α-cristobalite SiO2(101) with 4.9 single silanols per nm², C atom (in C4H10AlO4; bonded to 3 H and O) of the adsorbed product of the step O-AlMe(OiPr)* + O3 → O-Al(OiPr)(OOOMe)* (earlier: AlMe2(OiPr) monomer binds at O-H and loses Me as CH4), coverage 0.61 per nm² / PBEsol ΔSCF on r2SCAN+rVV10 geometries (remark: not checked against measurements; the product may have lower forms) / core-level C 1s binding-energy shift (relative to C bonded to 3 H and Al in gaseous AlMe2(OiPr)): 2.93 eV